Simulation summary

At the DFT-PBE level, sulfur replacing nitrogen (SN) in Cs<sub>3</sub>Y<sub>3</sub>N<sub>2</sub> (space group P-62m, no. 189) (site fraction 1/6) shows a DOS near E<sub>F</sub> (about ±0.4 eV) of 1.058 states/eV per atom.

At the DFT-PBE level, sulfur replacing nitrogen (SN) (site 5 of 5) in YSc<sub>3</sub>InN<sub>5</sub> (space group R3m, no. 160) (site fraction 1/20) (remark: doubtful) shows a substitutional energy of 0.48 eV.